Simulation summary

Formula; Symmetry; System; Method; Result; experimental value
In2GaAl3As6; Cm; -; DFT (r2SCAN); atomic volume 24.6 Å^3/atom; -
rutile (TiO2); -; (1 1 0) face, film thickness 6.5 Å; r2SCANh; calculated energy gap 3.71 eV; bulk TiO2 (rutile, P42/mnm): band gap = 3.05 eV (approximate)
Hf3ZrSi4Se4; I4mm; -; DFT-PBEsol; atomic volume 17.8 Å^3/atom; -
MgCd2Pr; Fm-3m; -; DFT-PBE; magnetic moment 0.60 Bohr magnetons per atom; -